Simulation summary

crystal; theory; hcp-hollow energy minus fcc-hollow energy [eV]
individual Nb atom on the (111) surface of Au; r²SCAN+rVV10; -0.020